First-principles data

Task: estimate the rev-vdW-DF2 result for the reaction Co(CO)3(NO)* → Co(CO)3* + NO* on Co/Si-terminated CoSi(100) precovered with 6.8 Cl per nm² (1.17 nm² cell) (remark: this method missed its lab check on clean surfaces' barriers; the surface itself rearranges; the layer rearranges into a higher form than its reference, and a lower one may exist).
Answer: TS energy vs. gas-phase reactant -0.05 eV

Q: What does r²SCAN ΔSCF on r²SCAN+rVV10 geometries give for a C atom (bonded to 3 H and N; one of 2 alike) of intact adsorbed HNMe2 on clean a-InGaZnO4 slab (at a coverage of 0.86/nm²) (remark: not checked against measurements; one small patch, and a learned potential made the glass)?
A: The core-level C 1s binding-energy shift (relative to C bonded to 3 H and N in gaseous HNMe2) is 0.62 eV, the initial-state part of the C 1s shift (relative to C bonded to 3 H and N in gaseous HNMe2) is 1.79 eV and the final-state (screening) part of the C 1s shift (relative to C bonded to 3 H and N in gaseous HNMe2) is -1.17 eV.

Task: estimate the harmonic transition-state theory on r²SCAN+rVV10//rev-vdW-DF2 result for HCl* → Cl* + H* on the Si-terminated PtSi(011) surface (b < a < c setting) (remark: the same calculation in rev-vdW-DF2 missed its lab check on barriers).
Answer: log10 of the forward rate coefficient in s⁻¹ at 200 °C 11.0, log10 of the forward rate coefficient in s⁻¹ at 300 °C 11.1, log10 of the forward rate coefficient in s⁻¹ at 400 °C 11.2, common logarithm of the rate constant of the back reaction in s⁻¹ per site, at 300 °C and unit coverages -7.4 and log10 of the reaction probability per gas-surface collision at 300 °C -0.9

Task: estimate the r²SCAN on r²SCAN+rVV10 geometries result for a substrate-free Hf0.5Zr0.5O2 film with a thickness of 8 cation layers, cut parallel to the (111) plane of the polar Pca21 crystal (spontaneous polarization along c, Hf/Zr/Hf/Zr plane sequence, 4 H2O/45 Å² adsorbed on each face, 1 H⁺/45 Å² shifted from the + face to the − face) (remark: not checked against measurements; some molecules are loosely bound and turn easily; sensitive to the arrangement of H).
Answer: E_vac(P+ face) − E_vac(P− face) 1.26 eV